Simulation summary

optB88-vdW//rev-vdW-DF2 predicts that HCOOH* + F* → HCOO* + HF* on Mo(110) (10.7 F/nm² precoverage) (A = 1.12 nm²) (remark: the same calculation in rev-vdW-DF2 missed its lab check on clean surfaces' barriers; the layer rearranges into a higher form than its reference, and a lower one may exist; the layer has a lower arrangement that the search missed) has an activation barrier from the separately adsorbed reactants of 0.55 eV.

optB88-vdW//rev-vdW-DF2 predicts that the reaction Ru(tmm)(CO)3* + O* → Ru(CH2C(CH)CH2)(CO)3* + OH* on Ru(0001) precovered with 10.1 O per nm² (1.59 nm² cell, tmm: trimethylenemethane) (remark: the same calculation in rev-vdW-DF2 missed its lab check on clean surfaces' barriers) has an activation barrier from the separately adsorbed reactants of 1.68 eV.

optB88-vdW//rev-vdW-DF2 gives the reaction Rh(cod)* + O* → Rh(cyclo[CH2CH2CHCHCH2CHCHCH])* + OH* on Rh(111) (cod: 1,5-cyclooctadiene) (remark: the same calculation in rev-vdW-DF2 missed its lab check) an activation barrier from the separately adsorbed reactants of 1.33 eV.

r2SCAN+rVV10//rev-vdW-DF2 gives the reaction hfac* + N2H4* → Hhfac* + NH2NH* on Ir(111) (Hhfac: hexafluoroacetylacetone (enol), hfac: hexafluoroacetylacetonate) (remark: the same calculation in rev-vdW-DF2 missed its lab check; a lower minimum lies just before the saddle; the top lies below the separated reactants or products) an activation barrier from the separately adsorbed reactants of -0.06 eV.